Calculated properties

| Crystal | Symmetry | Case | Method | Remark | Result |
|---|---|---|---|---|---|
| SnNiAu | - | slab model of the (001) surface, ~12 Å thick | AM05 | - | work function 4.27 eV |
| TiS2 | P-3m1 | sheet, 5 layers | PBE+D3(BJ) | - | electronic density of states near the Fermi level (within about 0.2 eV) 0.170 states/eV per atom |
| PbNbS2 | P63/mmc, No. 194 | I incorporated on the S sublattice, 1/16 substitution | GGA-PBE | doubtful: it includes the strain energy of another functional's geometry | substitution energy 1.54 eV |
| ZnNaAs | P4/nmm, No. 129 | neutral O in an interstitial position, simulation box of 24 atoms | revPBE+D3(BJ) | - | computed width of the largest electronic gap close to EF 0.629 eV; computed occupied-unoccupied gap 0.629 eV |
| chromium(IV) oxide | - | slab model of the (100) surface, thickness ~9 Å, Se replacing the outermost O atoms | GGA-PBE | - | work function 5.33 eV |
| CoPtFeMn | P4mm, No. 99 | (110) facet, 6.1 Å thick | GGA-PBE | - | work function 4.76 eV |
| SnV2NbO8 | Immm, No. 71 | - | PET-OMat-S (machine-learned potential) | doubtful: the cell and its end members may not have kept one structure | formation energy referenced to the Cmmm phases of VSnO4 and NbVO4 26.76 meV atom⁻¹ |
| AlGa4InN6 | P3m1, No. 156 | neutral Ga-site vacancy (site 4 of 4), simulation box of 36 atoms | GGA-PBE | doubtful: the moment doesn't fit the electron count, so bands are partly filled on this k-mesh | computed width of the largest electronic gap close to EF 0.554 eV; computed occupied-unoccupied gap 0.000 eV |